| crystal | symmetry | functional | remark | result | experiment |
|---|---|---|---|---|---|
| cotunnite-type calcium fluoride | - | DD-RSH-CAM | - | computed E$_g$^dir 13.72 eV | CaF2 (fluorite, Fm-3m): smallest direct gap = 11.7 eV (single crystal, Γ15-Γ1 interband transition, above exciton peak, reflection spectra) |
| BaCu2Te2 | P-3m1 | PBEsol | - | electron band mass 0.35 m₀ | - |
| Bi$_3$S$_3$O$_2$ | I4/mmm | LDA | doubtful: it includes the strain energy of another functional's geometry | E$_f$ -0.92 eV/atom | - |
| ReK$_2$RbO$_4$ | I$\bar{4}$ | GLLB-SC | - | computed bandgap 3.70 eV | - |
| CuCeGe | P6$_3$/mmc | PBEsol | doubtful | electronic density of states near the Fermi level (within about 0.2 eV) 2.421 states/eV per atom | - |
| SiSn | P63mc | PET-MAD-S 1.6+D3(BJ) (machine-learned potential) | - | average lattice thermal conductivity at 300 K 58.15 W/m-K; lattice contribution to the thermal conductivity normal to the c axis at 300 K 57.65 W/m-K; κ$_L$ along the c axis at 300 K 59.17 W/m-K; isotopically pure lattice thermal conductivity κ$_{pure}$ at 300 K, averaged over x, y and z 66.85 W/m-K | - |
| AgScSiSe4 | I-4 | PBEsol | - | static dielectric constant ε$_0$ 10.9 | - |
| Be$_3$ZnMg$_2$As$_3$H$_3$ | R3 | SOGGA | - | E$_f$ -0.09 eV/atom | - |